DFT results

crystal; symmetry; system; method; remark; net spin moment of the cell [μB]; largest spin moment on one atom [μB]
ilmenite-type MnGeO3; R-3; Bi substituting for Ge, 1 in 8; PBEsol+U; -; 1; 4.599
rutile magnesium fluoride; P42/mnm; neutral Mg vacancy defect, calculated in a cell of 24 atoms; DFT-LDA; doubtful: the moment doesn't fit the electron count, so bands are partly filled on this k-mesh; 1.062; 0.167
6H-silicon carbide; P63mc; N incorporated on the C sublattice (site 2 of 3), x_N = 4.17%; AM05; doubtful; 0.266; 0.029
TiSnS3Se; P3m1; neutral Sn self-interstitial, calculated in a cell of 24 atoms; DFT-LDA; doubtful; 0.441; 0.087
beta-silicon nitride; -; C incorporated on the N sublattice (site 1 of 2), 1-in-24 replacement; r2SCAN meta-GGA; -; 1; 0.405
cubic zinc hexafluorozirconate; -; O incorporated on the F sublattice, x_O = 16.7%; r2SCAN meta-GGA; -; 1; 0.795
In4P2AsSb; Amm2; neutral In-on-Sb antisite, 32-atom cell; r2SCAN+D4; doubtful; 0.444; 0.041
Zn2HgSeTe2; P3m1; Ga incorporated on the Zn sublattice (next to 3 Se and 1 Te), 1-in-8 replacement; PBE0; doubtful; 0.500; 0.141
ordered MoS1.25Se0.75; P3m1; In incorporated on the Mo sublattice (site 3 of 4), 1-in-12 replacement; vdW-DF; doubtful; 0.276; 0.089
Ga2Se2S; P1; As substituting for Se (site 1 of 4), 8.33% As; DFT (PBE); doubtful: the moment doesn't fit the electron count, so bands are partly filled on this k-mesh; 0.698; 0.075
SnGeO4; P2/c; N substituting for O (next to 1 Ge and 2 Sn), 1 in 16; SCAN; -; 1; 0.634
Hf2GeSiO8; I-4; neutral Hf vacancy (site 2 of 2), 24-atom cell; PW91; -; 4; 0.742